First-principles data

Calculations on a Zr$_{6}$GaBi$_{2}$(10$\bar{1}$0) slab [P$\bar{6}$2m, no. 189] (19.9 Å film) with DFT (PBEsol) yield a vacuum work function of 3.74 eV. Calculations on ordered Cd$_{0.25}$Mg$_{0.5}$Hg$_{0.25}$S$_{0.75}$Se$_{0.25}$ [Amm2, no. 38] with MS2 yield a hole conductivity effective mass (directional harmonic mean) of 0.464 m₀ and a CdHg$_{3}$S$_{3}$Se–CdMg$_{3}$S$_{3}$Se mixing energy (Amm2 endmembers as reference) of 6.988 meV per atom. With r2SCAN meta-GGA, we obtain for Sb substituting for B in Mg3BN3 [P4/mmm] (1 in 8) a highest spin magnetic moment among all atomic sites of 0.141 μ_B. Calculations on an AuSnSb(0 0 1) slab [P2$_{1}$3, no. 198] (6.6 Å film) with r2SCAN meta-GGA (remark: doubtful: the cells may differ in a second way, such as a distortion that only some of them made, so their differences needn't come from the stated change) yield a surface energy σ of 0.51 J/m2. With HSE06 hybrid DFT, we obtain for a CoPd$_{2}$(1 0 0) slab [C2/m, no. 12] (4.8 Å film) a DOS within ~0.2 eV of E$_{F}$ of 0.365 states/eV per atom, a degree of spin polarisation around E$_{F}$ of -28.11 % and a highest spin magnetic moment among all atomic sites of 2.488 μ_B. With r2SCAN meta-GGA, we obtain for Al substituting for Hg (site 4 of 4) in Hg3Se2Te [Pmm2] (1 in 12) a lattice parameter a of 4.461 Å, a b of 13.52 Å, a cell length c of 6.208 Å, a mean distance between the dopant and its 4 nearest neighbours of 2.449 Å and a volumetric strain based on volume per atom of -0.845 %. Calculations on a MgIn$_{2}$(10$\bar{1}$0) slab [P$\bar{6}$2m, no. 189] (9.7 Å film) with DFT-LDA yield a vacuum work function of 3.60 eV. Calculations on the (010) surface of CaZr5N6 [C2/m] (14.6 Å film) with r2SCAN meta-GGA yield a DOS within ~0.2 eV of E$_{F}$ of 0.314 states/eV per atom.